DFT results

B2GP-PLYP-D3(BJ)//ωB97X-D3(BJ) run on the gas-phase dissociative ionization e⁻ + HfCp2Cl → HfCpCl⁺ + Cp + 2 e⁻ (remark: not checked against measurements) finished: thermochemical threshold Eth(0 K) = 11.21 eV
optB88-vdW//r2SCAN+rVV10 run on clean Mo(110), reaction Hf(NMe2)4 → C8H23HfN4* + H* (by C-H scission; Hf(NMe2)4 = tetrakis(dimethylamido)hafnium), 1.12 nm² supercell (remark: r2SCAN+rVV10 missed its lab check on barriers) finished: energy barrier with respect to the adsorbed state = 0.48 eV, apparent activation energy relative to the separated reactants = -2.77 eV
RPBE on r2SCAN+rVV10 geometries run on Pt single atom on a free-standing 1H-WSe2 monolayer with a single O-for-Se substitution in the top Se layer (remark: the same calculation in r2SCAN+rVV10 missed its lab check) finished: binding energy at the global-minimum site with respect to the free atom, positive if bound = 1.77 eV, saddle-point energy for permeation relative to the free atom = 1.27 eV, energy at the most stable site relative to an adatom on the pristine sheet = -0.03 eV, energy of the penetration transition state referenced to the adatom on the pristine sheet = 3.01 eV
RPBE//rev-vdW-DF2 run on the reaction CH3C(CH2)N* → CH3CCH2* + N* on N-terminated ε-TaN(10-11) finished: activation energy (Ea) relative to the adsorbed reactant state = 1.34 eV